Calculated properties

Compound  Case  Theory  Remark  Result
NH3 on α-cristobalite SiO2 (101) with 4.9 OCH3 per square nanometre  molecular adsorption, coverage 0.61 nm⁻²  RPBE-D3//r2SCAN+rVV10  not checked against measurements; distant slab atoms move, so it may depend on the cell's size; at best metastable, as a reacted form is lower in r2SCAN+rVV10  E_ads (negative for stable adsorption) -0.27 eV
EtSH adsorbed on GaN(0001), with OH on three in four of the top Ga atoms and H2O on the rest  molecular adsorption, coverage 0.95 nm⁻²  HSE06-D3//r2SCAN+rVV10  not checked against measurements; the slab has an unscreened polarization field; the surface is metastable, as it has a lower form  E_ads (negative for stable adsorption) -0.56 eV
RuOF adsorbed on N-precovered Ru(0001) with 5.9 N atoms per nm²  1.02 nm² surface supercell  RPBE//rev-vdW-DF2  the same calculation in rev-vdW-DF2 missed its lab check on clean surfaces  adsorption energy (negative values indicate binding) -2.87 eV; change in E_ads with respect to the pristine surface (positive = less strongly bound) 1.07 eV
SF4 on an otherwise clean Cu(111) surface  molecular adsorption, coverage 1.14 nm⁻²  vdW-DF2  the same calculation in r2SCAN+rVV10 missed its lab check  E_ads (negative for stable adsorption) -0.28 eV
Zr(NMe2)4 adsorbed on fluorinated monoclinic HfO2(001), with 7.6 bridging F per nm²  molecular adsorption, coverage 0.95 nm⁻²  HSE06-D3//r2SCAN+rVV10  not checked against measurements; one of several forms of this termination; the surface is metastable, as it has a lower form  E_ads (negative for stable adsorption) -3.58 eV
Mo((CH3)3CN)2(N(CH3)2)2 adsorbed on Mo(321)  -  rev-vdW-DF2  this method missed its lab check; some starts fell apart, so it may be short-lived  adsorption energy (negative values indicate binding) -4.61 eV; ΔE_form (ref. Mo(s), CH4(g), NH3(g), H2(g)) 5.91 eV
Si2H6 adsorbed on hydroxylated hexagonal La2O3(0001), with 10.0 OH per nm²  coverage 0.83 per nm², intact  r2SCAN+rVV10  not checked against measurements; one of several forms of this termination; the surface is metastable, as it has a lower form  E_ads (negative for stable adsorption) -0.55 eV
F* on Si-terminated tetragonal MoSi2(112) with additional Si preadsorbed at a coverage of 16.9 nm⁻²  1.24 nm² surface supercell  RPBE//rev-vdW-DF2  the same calculation in rev-vdW-DF2 missed its lab check on clean surfaces; the surface itself rearranges; the layer rearranges into a lower form than its reference; the layer has a lower arrangement that the search missed  adsorption energy (negative values indicate binding) -5.25 eV; change in E_ads with respect to the pristine surface (positive = less strongly bound) -0.03 eV
SiH4 on clean Si(100)-p(2×2) with buckled dimers  molecular adsorption, coverage 0.85 nm⁻²  CCSD(T)-corrected RPA+rSE//r2SCAN+rVV10  not checked against measurements; at best metastable, as a reacted form is lower in r2SCAN+rVV10  E_ads (negative for stable adsorption) -0.33 eV
GeH4 adsorbed on monolayer MoS2 (freestanding)  molecular adsorption, coverage 0.72 nm⁻²  HSE06-D3//r2SCAN+rVV10  not checked against measurements  E_ads (negative for stable adsorption) -0.32 eV
EtOH adsorbed on a free monolayer of h-BN  molecular adsorption, coverage 0.74 nm⁻²  ωB97M-V//r2SCAN+rVV10  not checked against measurements  E_ads (negative for stable adsorption) -0.30 eV
SiH3N(CH3)2/IrSi(011), Si-terminated, axes b < a < c  -  rev-vdW-DF2  this method missed its lab check; a pose with a barely broken bond is lower; some starts fell apart, so it may be short-lived  adsorption energy (negative values indicate binding) -1.49 eV; formation energy w.r.t. CH4(g) + NH3(g) + SiH4(g) + H2(g) 0.13 eV
AlCl3 adsorbed on bare W(110)  coverage 0.88 per nm², intact  rev-vdW-DF2  the same calculation in r2SCAN+rVV10 missed its lab check; counts from the monomer, though the vapour can be largely dimers; at best metastable, as a reacted form is lower in r2SCAN+rVV10  E_ads (negative for stable adsorption) -2.45 eV
TiCl4 adsorbed on bare GaSb(110)  coverage 0.63 per nm², intact  HSE06-D3//r2SCAN+rVV10  the same calculation in r2SCAN+rVV10 missed its lab check  E_ads (negative for stable adsorption) -1.15 eV
Ta(NMe2)5 adsorbed on hydroxylated α-Al2O3(0001), with 15.3 bridging OH per nm²  molecular adsorption, coverage 0.73 nm⁻²  r2SCAN+rVV10  not checked against measurements  E_ads (negative for stable adsorption) -0.90 eV
HCOOH* on diamond(100)-2×1 with singly H-terminated dimer atoms  molecular adsorption, coverage 0.99 nm⁻²  ωB97M-V//r2SCAN+rVV10  not checked against measurements  E_ads (negative for stable adsorption) -0.28 eV
PH3 on an otherwise clean Pd(111) surface  molecular adsorption, coverage 0.95 nm⁻²  vdW-DF2  the same calculation in r2SCAN+rVV10 missed its lab check  E_ads (negative for stable adsorption) -0.93 eV
CHF3 adsorbed on bare cubic TaN(100), distorted  coverage 0.65 per nm², intact  rev-vdW-DF2  the same calculation in r2SCAN+rVV10 missed its lab check; the thin slab distorts; the surface is metastable, as it has a lower form  E_ads (negative for stable adsorption) -0.28 eV
Al(CH3CH(CH2)CH3)2(iPr-amd) adsorbed on Al/Co-terminated CoAl(110)  iPr-amd: N,N'-diisopropylacetamidinate  rev-vdW-DF2  this method missed its lab check  adsorption energy (negative values indicate binding) -1.49 eV; ΔE_form (ref. Al(s), CH4(g), NH3(g), H2(g)) 9.02 eV
SiMe4 adsorbed on fluorinated β-Ga2O3(010), with 2.9 terminal F and 8.7 bridging F per nm²  coverage 0.73 per nm², intact  r2SCAN+rVV10  not checked against measurements; the surface is metastable, as it has a lower form; a bond of the surface opens  E_ads (negative for stable adsorption) -0.84 eV
(benzene)(1,3-cyclohexadiene)ruthenium adsorbed on β-Si3N4(0001) with 6.0 F and 6.0 NH per nm²  coverage 0.67 per nm², intact  rev-vdW-DF2//r2SCAN+rVV10  not checked against measurements  E_ads (negative for stable adsorption) -0.55 eV
methanol on the bare MgO(100) surface  molecular adsorption, coverage 0.71 nm⁻²  HSE06-D3//r2SCAN+rVV10  -  E_ads (negative for stable adsorption) -0.76 eV
HF adsorbed on Co/Si-terminated CoSi(100)  -  rev-vdW-DF2  this method missed its lab check  adsorption energy (negative values indicate binding) -0.27 eV
RuO4 over Ir(111) partly covered by a (2×2) O adlayer of one-quarter monolayer in fcc threefold hollows  molecular adsorption, coverage 0.98 nm⁻²  vdW-DF2  not checked against measurements; a bond of the surface opens  E_ads (negative for stable adsorption) -1.42 eV